Task: estimate the r2SCAN result for EuYbPd2Pb4 in Amm2.
Answer: maximum ρλ over the transport axes 22.5 ×10⁻¹⁶ Ω m²

Task: estimate the r2SCAN result for ScMg2Sn2 in Cmcm.
Answer: maximum ρλ over the transport axes 27.7 ×10⁻¹⁶ Ω m²

Task: estimate the r2SCAN result for CoGa3 in Pnma.
Answer: maximum ρλ over the transport axes 20.7 ×10⁻¹⁶ Ω m²

Q: What does r2SCAN give for Pt9Cu2In in P4/mmm?
A: The maximum ρλ over the transport axes is 12.3 ×10⁻¹⁶ Ω m².

Task: estimate the r2SCAN result for YbCuGe in P63/mmc.
Answer: maximum ρλ over the transport axes 16.8 ×10⁻¹⁶ Ω m²

Q: What does r2SCAN give for Ba2Pt3Ga in Pmm2?
A: The maximum ρλ over the transport axes is 41.2 ×10⁻¹⁶ Ω m².

Q: What does r2SCAN give for EuTl3 in P63/mmc?
A: The maximum ρλ over the transport axes is 19.1 ×10⁻¹⁶ Ω m².

Task: estimate the r2SCAN result for V12NiSn3 in Pmmm.
Answer: maximum ρλ over the transport axes 35.7 ×10⁻¹⁶ Ω m²

Task: estimate the r2SCAN result for WNi2Pt6 in C2/m.
Answer: maximum ρλ over the transport axes 15.5 ×10⁻¹⁶ Ω m²

Task: estimate the r2SCAN result for YMnS3 in Pnma.
Answer: maximum ρλ over the transport axes 327 ×10⁻¹⁶ Ω m²

Q: What does r2SCAN give for Hf2Cu3Ga4 in Cmce?
A: The maximum ρλ over the transport axes is 29.4 ×10⁻¹⁶ Ω m².

Q: What does r2SCAN give for Ca2BiO4 in Pbam?
A: The maximum ρλ over the transport axes is 68.0 ×10⁻¹⁶ Ω m².